DFT results

Calculations on Mn5Si3-type Y₅Si₃ with r2SCAN+rVV10, for the best-conducting or the mean polarisation (remark: above a zero of ε1 at 0.48 eV that is too damped to count) yield a lowest plasmon energy (best-conducting or mean polarization) of 14.24 eV.
With a learned potential, on a structure that the potential relaxed and DFT didn't, we obtain for Cu1 Ge1 Ni1 Zn1 (P3̄m1, trigonal) a volume of the MLFF-optimized structure without DFT optimization of 13.16 Å³/atom, a MLIP formation energy (MLIP-relaxed structure, no DFT relaxation) of -0.153 eV/atom and a ML-potential decomposition energy (negative if stable, structure relaxed by the potential and not by DFT) of 71 meV atom⁻¹.
With DFT (r2SCAN), we obtain for a (101)-oriented surface of Co3 O8 Ti1 (P2₁/c, monoclinic) a workfunction of 7.24 eV.
With hybrid DFT (HSE06), we obtain for KYF4 (P4/mmm) (temperature: 300) a lattice thermal conductivity (LTC) along the highest-LTC direction, HSE06-BTE, 300 K of 5.39 W/(m K), an average isotopically pure lattice thermal conductivity at 300 K (BTE, HSE06) of 4.44 W/(m K), a τ_4ph⁻¹/τ_tot⁻¹ for heat-carrying phonons at T = 300 K (HSE06, Boltzmann equation) of 9.0 %, a cutoff MFP giving half of the total lattice thermal conductivity at 300 K by the BTE with the HSE06 hybrid functional of 9.6 nm, a κph(300 K) along a from HSE06 Boltzmann transport calculations of 5.39 W/(m K) and a lattice thermal conductivity along the b axis at 300 K from the Boltzmann transport equation with HSE06 of 5.39 W/(m K).